Compound, Space group, Case, Method, Result
K6NaGeVO8, P21, -, "r2SCAN, from the elastic constants", vL (polycrystal) 4.11 km s⁻¹; S-wave velocity VS of the polycrystalline aggregate 2.26 km s⁻¹; elastic Debye temperature 282 K
Sb₂O₃F₃, R32, -, "r2SCAN+rVV10, from the Fermi surface", ⟨ħω_p⟩ 2.33 eV
Pd-Cd compound PdCd, P6₃/mmc, -, r2SCAN, shear modulus 28.3 GPa; elastic modulus 78.3 GPa
zinc molybdenum nitride ZnMoN₂, P6₃mc, temperature: 300, "Boltzmann equation in PET-MAD, on a structure that the potential relaxed and DFT didn't", "Tr(κL)/3 at 300 K (BTE, ML interatomic potential) 22.11 W/m-K; MLIP-BTE lattice thermal conductivity κL in the best-conducting direction at 300 K 28.03 W/m-K; lowest directional lattice thermal conductivity at 300 K from the Boltzmann transport equation with a machine-learning interatomic potential 10.28 W/m-K; anisotropy factor κ_lat(max)/κ_lat(min) at T = 300 K from the BTE with MLIP force constants 2.73; Tr(κL)/3 of the isotope-pure crystal at 300 K from the phonon Boltzmann equation with an ML interatomic potential 24.86 W/m-K; mean relative phonon linewidth at 300 K (BTE, machine-learning potential) 1.00 %"
Ta-Au compound TaAu₂, Cmcm, -, r2SCAN+rVV10, E_form -0.06 eV atom⁻¹
zinc bismuth antimonide Zn₂BiSb₃, P4₁, "temperature: 600, bands: hse06, carriers: electrons, doping: 19", strained cells' stresses (r2SCAN+rVV10), AMSET input longitudinal modulus 73 GPa
cesium gallium telluride CsGa₅Te₈, I4̄m2, (100)-oriented surface, r2SCAN+rVV10, surface energy γ 0.39 J/m^2
Sr₃LaTiNb₃O₁₂ (022̄1), R3̄m, -, r2SCAN, surface energy γ 1.29 J/m^2